## lead bismuth selenide Pb2Bi2Se5 (P-3m1, trigonal)
r²SCAN+rVV10 results
conduction-band effective mass: 0.21 m₀

## Cs2HgO2 (I4/mmm)
r²SCAN+rVV10 results
conduction-band effective mass: 0.94 m₀

## BaTm2Te4 (Pnma)
r²SCAN+rVV10 results
conduction-band effective mass: 0.40 m₀

## LiSc(CO3)2 (R-3, rhombohedral)
r²SCAN results
conduction-band effective mass: 2.30 m₀

## TlTa3O6(SeO3)2 (P-3m1, trigonal)
r²SCAN results
conduction-band effective mass: 1.20 m₀

## BeGeBr4 (Cmcm, orthorhombic)
r²SCAN+rVV10 results
conduction-band effective mass: 0.53 m₀

## lead americium iodide PbAmI4 (C2/m, monoclinic)
r²SCAN+rVV10 results
conduction-band effective mass: 0.51 m₀

## francium gadolinium molybdenum oxide FrGdMo2O8 (P2/c, monoclinic)
r²SCAN+U results
conduction-band effective mass: 3.30 m₀

## CsSeCN (cesium selenocyanate) (Pnma, orthorhombic)
r²SCAN+rVV10 results
conduction-band effective mass: 0.97 m₀

## bismuth copper tin selenide BiCuSnSe3 (P2_1/m, monoclinic)
r²SCAN+rVV10 results
conduction-band effective mass: 0.26 m₀

## C10H12MnN6O2Se2 (P21/c)
r²SCAN+rVV10 results
conduction-band effective mass: 8.70 m₀

## Li2Nb2SeS3 (P3m1, trigonal)
r²SCAN results
conduction-band effective mass: 0.63 m₀

## WMo3Se2S6 (P-6m2)
r²SCAN+rVV10 results
conduction-band effective mass: 0.67 m₀

## K2SnGeBr6 (R3)
r²SCAN+rVV10 results
conduction-band effective mass: 0.58 m₀

## CmBN2 (R-3c, rhombohedral)
r²SCAN results
conduction-band effective mass: 1.30 m₀

## CoFeAlS4 (P4122)
r²SCAN results
conduction-band effective mass: 5.00 m₀